According to PBEsol on r2SCAN geometries, amorphous WSi2 with one W atom replaced by V (mean over sites) (remark: not checked against measurements; a learned potential made the glass; sites were chosen for an easy hop of the host's atom) has a solute–vacancy binding energy for an adjacent W vacancy (positive = attraction) of -0.12 eV, an energy barrier for hopping into an adjacent W vacancy of 2.02 eV and a vacancy-mechanism activation energy referenced to W self-diffusion, ΔE_m − E_b with E_b positive for attraction of -0.21 eV.